MnCoNiCd in F-43m | HSE06 hybrid DFT (remark: without LO-TO splitting) | maximum zone-center phonon frequency (no LO-TO splitting): 218 cm⁻¹
orthorhombic Co$_2$MoTi in Cmmm, #65 | GGA-PBEsol | V/N: 13 Å3/atom